Calculated properties

optB88-vdW on rev-vdW-DF2 geometries run on adsorbate-free Mo(110) surface, ordered monolayer of the phosphonic acid C11H25O3P (R-PO(OH)2 → RPO3H* + ½ H2, R = undecyl), 4.09 molecules per square nanometre, with 2 in the computational cell (remark: this kind of calculation missed its lab check; such changes were mostly too negative; noisy by about 0.05 eV) finished: work function shift relative to the uncoated surface = -2.34 eV
r²SCAN+rVV10 run on orthorhombic HfO2 (Pbcn, nonpolar) with cation substitution levels of 3.12% Y and 3.12% Gd and a compensating O-site vacancy fraction of 1.56%, fully relaxed Hf30YGdO63 supercell, one special quasi-random structure finished: V/N_cation = 36.39 Å³
r²SCAN+rVV10//rev-vdW-DF2 run on reaction Ru(C2H5)(Cp)* → Ru(Cp)* + C2H5* on Ru(10-11) (remark: this method puts whole depositions too far uphill) finished: reaction energy at infinite separation of the adsorbed species = -0.47 eV
r²SCAN run on interstitial B at the NiAl(110)/Ru(0001) coincidence interface, 0.93 nm² of interface per solute atom, supercell with 8:15 surface cells, rotation angle 30°, in-plane strains in Ru of -0.2% and -2.2% (remark: not checked against measurements; an idealized interface, with no sites tried inside the Ru; the conductor would break within itself first) finished: free-surface segregation energy from an interstitial site in bulk NiAl (negative if bound) (solute on the Ru fracture surface) = -2.98 eV
transition-state theory with Eckart tunneling on PW6B95-D3(BJ)//ωB97X-D3(BJ) run on the gas-phase ligand exchange RhCl(CO)2 + SiH(CH3)3 → RhH(CO)2 + SiCl(CH3)3 (remark: not checked against measurements; overstated, as the saddle lies below the reactants) finished: base-10 logarithm of the limiting high-pressure rate constant k∞ in cm³ molecule⁻¹ s⁻¹ at 100 °C = -9.6, base-10 logarithm of the limiting high-pressure rate constant k∞ in cm³ molecule⁻¹ s⁻¹ at 200 °C = -10.1, base-10 logarithm of the limiting high-pressure rate constant k∞ in cm³ molecule⁻¹ s⁻¹ at 300 °C = -10.9, base-10 logarithm of the limiting high-pressure rate constant k∞ in cm³ molecule⁻¹ s⁻¹ at 400 °C = -11.5
HSE06 + Boltzmann transport with a constant mean free path run on MgPt5As (P4/mmm), r2SCAN structure (remark: the same calculation in r2SCAN missed its lab check) finished: apparent charge-carrier density from the modulus of the mean Hall constant at 295 K = 1.63 ×10²² cm⁻³, μH(295 K) per nm of mean free path = 2.21 cm2/V·s
transition-state theory on HSE06-D3(BJ)//r²SCAN+rVV10 run on otherwise H-covered Si(001)-2×1, strained by −1.5% in its plane, reaction Cl* + H* → HCl(g) (recombinative desorption) with one atom from each of two neighbouring top atoms that aren't dimerised (SiH-Cl and SiH-H), 2.29 nm² cell (remark: r2SCAN+rVV10 missed its lab check on barriers; a lower path may exist) finished: log₁₀ of the first-order rate constant for barrier crossing at 400 °C, in s⁻¹ = -2.7, log₁₀ of the first-order rate constant for barrier crossing at 600 °C, in s⁻¹ = 0.9, log₁₀ of the first-order rate constant for barrier crossing at 800 °C, in s⁻¹ = 3.1, log₁₀ of the first-order rate constant for barrier crossing at 1000 °C, in s⁻¹ = 4.7
DD-RSH-CAM run on germanium-I, Ir on a lattice site (remark: an unsure finite-size correction; unreliable, as a larger cell changes the relaxation energy greatly; this method missed its lab check on levels) finished: mean phonon energy Eph for capture of an electron by the 0 charge state = 18 meV
r²SCAN+rVV10 run on α-quartz SiO2(0001) with 9.7 geminal silanols per nm², after replacing 3.5 OH per nm² by F, lateral cell area of 1.44 nm² finished: number of back bonds broken in the simulation cell = 0.0
HSE06 run on alpha-Al2O3 (R-3c), Er on Al's site (remark: the host's gap may be too narrow; 4f levels left out) finished: charge-state transition level (+1/0) referenced to the VBM = 0.38 eV, charge-state transition level (+1/0) under the CBM = 7.73 eV
transition-state theory on r²SCAN+rVV10 run on a-Si3N4 with an areal density of 4.3 per nm² for NH2 and 4.3 per nm² for NH, reaction Mo(CO)6 → Mo(CO)5* + CO at a full inhibitor layer of trichloro(propyl)silane (bound by Si(nPr)Cl3 + H* → SiC3H7Cl2* + HCl; 2.6 per nm²), supercell area 1.16 nm², p_gas = 10 Pa (remark: not checked against measurements; its edge-sharing tetrahedra may be unusually reactive; one patch of a glass that a learned potential made; the slab has a lower form; with estimated vibrations) finished: common logarithm of the net per-site reaction rate in s⁻¹ at 150 °C, competition from other reactions ignored = -22.3, common logarithm of the net per-site reaction rate in s⁻¹ at 250 °C, competition from other reactions ignored = -18.1, common logarithm of the net per-site reaction rate in s⁻¹ at 350 °C, competition from other reactions ignored = -15.2
PBE0-D3(BJ) on r²SCAN+rVV10 geometries run on organosilicate glass (SiCOH) with CH2 as a quarter of its bridges (modelled as Si32C16O48H32), reaction Si-O + HF → Si-F + H-O of one molecule with one Si-O bond, at the bond with the lowest transition state found (remark: barely checked against measurements; the glass is a bond-switching model; probably about 0.2 eV too low, to judge by coupled cluster on molecules) finished: activation energy Ea from the lowest-energy pre-reaction state at the bond = 0.97 eV
PBEsol on r²SCAN+rVV10 geometries run on a shorted capacitor of tetragonal (P4mm) PbTiO3 (001) between V(001) electrodes, 17 cation planes thick, ending in PbO, bcc V strained to fit the film, abrupt single-domain model (remark: the same calculation in r2SCAN+rVV10 missed its lab check; the electrode is strained by up to 7.9%; carriers spilled into the film in r2SCAN+rVV10, so barriers and fields reflect a pinned band edge, not the interface; includes any change in the interface's bonding) finished: ΔΦB for electrons (P away from electrode − P toward electrode) = -0.03 eV
r²SCAN on r²SCAN+rVV10 geometries run on bare Co(0001) slab, C atom (in C4H9S; bonded to 3 H and C) of reacted BuSH (split into C4H9S (on Co) and H (on Co)), coverage 1.19 × 10¹⁴ cm⁻² (remark: other products may be lower) finished: C Bader charge (ground state) = -0.01 e
r²SCAN-D4//ωB97X-D3(BJ) run on gas-phase dissociative electron attachment e⁻ + NiH(acac) → NiH⁻ + acac, acac: acetylacetonato (remark: not checked against measurements; a ground state's spin is unsure) finished: thermodynamic energy threshold E_thr at 0 K = 3.24 eV
optB88-vdW//rev-vdW-DF2 run on C2H2 on Ir(111) (remark: the same calculation in rev-vdW-DF2 missed its lab check on binding energies) finished: adsorption free energy in the harmonic approximation at 200 °C and 10 Pa = -1.61 eV, adsorption free energy in the harmonic approximation at 300 °C and 10 Pa = -1.35 eV, adsorption free energy in the harmonic approximation at 400 °C and 10 Pa = -1.09 eV
rev-vdW-DF2 run on scission of SiH2CH2CHCH2* into SiHCH2CHCH2* and H* on the (100) face of the δ phase of Ni2Si terminated by Ni (axes b < a < c) finished: dTS(Si-H), breaking bond = 2.50 angstrom, magnitude of the imaginary vibrational wavenumber at the saddle point, slab kept rigid = 448 cm^-1, net QTAIM charge on the adsorbate in the transition state = 0.02 e, E_ZPE(TS) − E_ZPE(IS) = -0.07 eV
HSE06 run on ZrO2:Ga,Ta (6.25 and 6.25 cat%, respectively) in the monoclinic P21/c phase, fully relaxed Zr28Ga2Ta2O64 supercell, one special quasi-random structure finished: εr^S (static, mean) = 19.8, minimum principal static dielectric constant (clamped, constant strain) = 16.6, intermediate principal value of the clamped static dielectric tensor = 20.5, ε_max^S (static, largest principal value) = 22.2
HSE06//r²SCAN+rVV10 run on (010) surface of β-Ga2O3, hydroxylated with 5.8 terminal and 5.8 bridging OH groups per nm², following replacement of 2.9 of these groups per nm² with bromine atoms, reaction OH(surface) + 1/2 Br2(g) → Br(surface) + 1/2 O2(g) + 1/2 H2(g), lateral cell area of 1.37 nm² (remark: not checked against measurements) finished: coverage-averaged reaction energy, 0 → this coverage = 1.42 eV
ωB97M-V//ωB97X-D3(BJ) run on gaseous Cu(CH3C(O)CHC(CH2)O)(acac), acac: acetylacetonate (remark: the singlet is spin-contaminated, so the true gap may be twice this) finished: singlet–triplet gap (ES − ET) = 1.7 kJ/mol
HSE06 on r²SCAN geometries run on amorphous In-Zn oxide (In:Zn = 2:1), O atom (bonded to 2 In and 2 Zn; 3.45 Å from the defect) at interstitial H (charge +1; as a hydroxyl; nearest metals Zn at 2.7 Å, In at 2.7 Å, In at 2.9 Å, Zn at 3.0 Å and In at 3.2 Å) (remark: such values missed their lab check; a learned potential made the glass) finished: ¹⁷O quadrupolar coupling constant C_Q = 3.49 MHz
r²SCAN+rVV10//rev-vdW-DF2 run on SiFI2(ads) → SiFI(ads) + I(ads) on Si-terminated tetragonal WSi2(112) (remark: not checked against measurements; the surface itself rearranges) finished: reaction energy at infinite separation of the adsorbed species = -0.42 eV
r²SCAN run on La,Ta:Hf0.5Zr0.5O2, orthorhombic Pbcn, 3.12% La + 3.12% Ta on cation sites, fully relaxed Hf15Zr15LaTaO64 supercell, one special quasi-random structure (remark: not checked against measurements) finished: ΔE relative to the polar Pca2_1 phase = 32.8 meV per formula unit
ωB97M-V without VV10//ωB97X-D3(BJ) run on gaseous ZrCl2Br2, name: dibromodichlorozirconium (remark: not checked against measurements) finished: mean static electronic polarisability = 16.6 Å³
LAK + Landauer transport run on Cl substituting for Si at the (110) twin boundary in MnP-type NiSi, 2.94 solute atoms per nm² (remark: the same calculation in r2SCAN missed its lab check on pure metals' clean boundaries) finished: change in specific resistance relative to the clean grain boundary = 0.84 fΩ m², ASR (area-specific resistance) = 2.02 fΩ m², 1 − T̄ (T̄ = mean electron transmission probability) = 54.8 %, Landauer conductance per unit cross-sectional area = 0.2712 ×10¹⁵ S/m²
B3LYP-D4/C-PCM with 12 explicit outer waters run on aqueous species Ru(C3H4N2)2(H2O)4³⁺, octahedral, doublet, ligand bound by 2 ring N, protonated at ring N ×2; ligand, in any protonation state: imidazole finished: mean Ru–N_ring bond distance = 2.016 angstrom, Ru–water bond distance (avg.) = 2.099 angstrom, number of hydrogen bonds accepted from the solute by outer-shell water molecules = 9, nHB accepted from outer-shell waters = 2
PBEsol run on polar orthorhombic (Pca21) Hf0.5Zr0.5O2 with Nd on 12.5% of the cation sites and compensating vacancies on 3.12% of the O sites, stress-free, one quasi-random Hf14Zr14Nd4O62 cell, single domain, axis 1 the long one and 3 along the polarization as counted from fluorite (remark: not checked against measurements) finished: stiffness matrix element C44 = 69 GPa, stiffness matrix element C55 = 55 GPa, stiffness matrix element C66 = 91 GPa
RPBE//rev-vdW-DF2 run on IrCp(CO) adsorbed on Al/Ir-terminated IrAl(110) (remark: the same calculation in rev-vdW-DF2 missed its lab check) finished: energy of formation from Ir(s), CH4(g), H2O(g) and H2(g) = 7.88 eV
scalar-relativistic r²SCAN run on isolated neutral Cu–Ru atom pair, minimum-energy electronic state among those found finished: HOMO eigenvalue at an interatomic distance of 2.2 Å = -4.06 eV
r²SCAN+rVV10 run on SiH(NMe2)3 adsorbed on chlorinated monoclinic HfO2(-111), with 2.3 terminal Cl and 6.9 bridging Cl per nm², molecular adsorbate, areal density 0.76 nm⁻² (remark: not checked against measurements) finished: electronic adsorption energy ΔE_ads, exothermic negative = -0.66 eV
dielectric-dependent range-separated hybrid r²SCAN run on free-standing SnO monolayer with Cl at the O site (remark: the defect holds the carrier little better than the perfect sheet does; the same atoms are lower as another defect; an unsure charge correction; such values missed their lab check) finished: charge-state transition level (-1/-2) referenced to the VBM = 4.59 eV, charge-state transition level (-1/-2) under the CBM = 1.03 eV, Fermi-level position of the -1/-2 charge-state transition, with the vacuum level as zero = -2.46 eV
r²SCAN+rVV10//rev-vdW-DF2 run on CH3NCH2_ads → CH3NCH_ads + H_ads on silicon-terminated Mo3Si(110) (remark: not checked against measurements) finished: reaction energy at infinite separation of the adsorbed species = 0.35 eV